At the LC-ωPBE-D3(BJ)/SMD//B3LYP-D4 level, H$_{2}$F$_{3}$⁻-mediated Si–O bond scission in the SiO$_{2}$ model cluster Si(OH)F$_{2}$-OSiH$_{3}$ in water (plus 3 explicit H2O, etchant conc. 1 M, proceeding associatively) (remark: this method missed its lab check) shows a G(INT3, adduct) − G(separated reactants) at 25 °C of -17.5 kJ mol⁻¹, a ΔG(separated reactants → adduct Int4) at 25 °C of -16.5 kJ mol⁻¹, a Gibbs energy of the fifth transition state relative to the separated reactants (Si-O breaks and H transfer, 25 °C) of 11.5 kJ/mol and a Gibbs free energy of the product complex relative to the separated reactants at 25 °C of -35.7 kJ mol⁻¹.